With RPBE, we obtain for a C dangling bond (backed by three C, a C on a Si site of the top layer) near the interface of SiO2 on the polar faces of 4H-SiC (model 4) (0.9 Å into the 4H-SiC from interface 1, the Si face, (0001), of 4H-SiC against SiO2, total charge 0, reaction: C-H + NH3 → C-NH2 + H2) (remark: one path at one site in one model; the bonds that change differ from those named; not checked against measurements) an energy of the initial state relative to the neutral passivated site alone and NH3 in the gas of 1.03 eV, an energy of the transition state relative to the neutral passivated site alone and NH3 in the gas of 5.05 eV and an energy of the final state relative to the neutral passivated site alone and NH3 in the gas of 2.13 eV.
Calculations on a N3≡Ga• dangling bond near the SiO2/Al0.25Ga0.75N polar-face interfaces (0.6 Å into the Al0.25Ga0.75N from interface 1, the metal face, (0001), of Al0.25Ga0.75N against SiO2, total charge 0, reaction: among the atoms of Ga-H + NH3, a step that breaks Ga-H, Ga-O and N-H and forms Al-N, Al-H, Ga-O and H-H) with r2SCAN (remark: one path at one site in one model; the H2 is bound to the site; not checked against measurements) yield an energy of the initial state relative to the neutral passivated site alone and NH3 in the gas of -1.77 eV and an energy of the final state relative to the neutral passivated site alone and NH3 in the gas of -0.62 eV.